We ran DFT-r2SCAN on TaNbCu3Al3 (P4mm) ((001)-plane biaxial strain: +1.5%) (remark: without LO-TO splitting) and found that its highest zone-center phonon is 332 cm-1. We ran PET-OMat-S (machine-learned potential) on Ca4La4IrRu (I4/mmm) ((001)-plane biaxial strain: +1%) (remark: without LO-TO splitting) and found that its highest zone-center phonon is 216 cm-1. We ran DFT-r2SCAN on Ge4Sn2S4TeSe (Cm) ((001)-plane biaxial strain: -1%) (remark: doubtful: it relaxed to a cell whose proportions differ from the given one's by over 8%; without LO-TO splitting) and found that its highest zone-center phonon is 266 cm-1. We ran DFT-PBEsol on Mg2Cd3SSe4 (R3m) (+1.5% biaxial strain in the (0001) plane, other dimensions held) (remark: without LO-TO splitting) and found that its highest zone-center phonon is 311 cm-1. When Hf3Ru (Immm) is calculated with SevenNet-l3i5 (machine-learned potential) (remark: without LO-TO splitting), the highest zone-center phonon is 174 cm-1. When WPt2Cu (P4/mmm) ((100)-plane biaxial strain: +0.75%) is calculated with DFT-PBEsol (remark: without LO-TO splitting), the highest zone-center phonon is 213 cm-1. When MgCd2S2Te (P3m1) (P = 6 GPa) is calculated with DFT-PBEsol (remark: without LO-TO splitting), the highest zone-center phonon is 354 cm-1. When MgCd2S3 (P-3m1) is calculated with PET-OMAD-S (machine-learned potential) (remark: without LO-TO splitting), the highest zone-center phonon is 304 cm-1.